Within DFT (LDA), HfOHI (R-3m) is found to have an enthalpy of formation of -2.0 eV per atom.
BaAu₂InSn (I-4m2) was studied in PET-MAD-S 1.6 (machine-learned potential), where its enthalpy of formation equals -0.6 eV per atom.
CuGaTeS (Cc) was studied in AM05, where its enthalpy of formation equals -0.4 eV per atom.
orthorhombic VIr was studied in RPA@r2SCAN, where its enthalpy of formation equals -0.6 eV per atom.
Within AM05, TiRu₂ (Cmcm) (remark: doubtful: it includes the strain energy of another functional's geometry) is found to have an enthalpy of formation of -0.2 eV per atom.
AsSeCl (P3m1) was studied in DFT (LDA), where its enthalpy of formation equals -0.5 eV per atom.
ScTlGeCl₆ (P312) was studied in PET-MAD-S 1.6 (machine-learned potential), where its enthalpy of formation equals -1.7 eV per atom.
ScPd4AlGa2 (P4/mmm) was studied in DFT-r2SCAN, where its enthalpy of formation equals -0.8 eV per atom.
YAgIn₅ (P4/mmm) was studied in DFT-HSE06, where its enthalpy of formation equals -0.3 eV per atom.
Ta₂WTiC₂ (Pm) was studied in DFT (LDA) (remark: doubtful: it includes the strain energy of another functional's geometry), where its enthalpy of formation equals -0.6 eV per atom.
Within DFT-PBEsol, YAl₂GaN₄ (Pmm2) is found to have an enthalpy of formation of -1.1 eV per atom.
Within DFT-r2SCAN, Li2BaCaAs2 (P-3m1) is found to have an enthalpy of formation of -1.2 eV per atom.